Simulation summary

With HSE06, we obtain for Si on Hf's site near the interface of monoclinic HfO2(001) on amorphous SiO2 (1.3 Å into the monoclinic HfO2 from interface 1, at a site bonded to 7 O) (remark: one site in one model; a metastable level; this method missed its lab check) a transition level above valence band of monoclinic HfO2 (+1/0) of 0.98 eV, a transition level below conduction band of monoclinic HfO2 (+1/0) of 4.70 eV, a transition level above valence band of amorphous SiO2 (+1/0) of 1.52 eV, a transition level below conduction band of amorphous SiO2 (+1/0) of 5.95 eV, a transition level above valence band of monoclinic HfO2 (0/-1) of 5.46 eV and a transition level below conduction band of monoclinic HfO2 (0/-1) of 0.22 eV.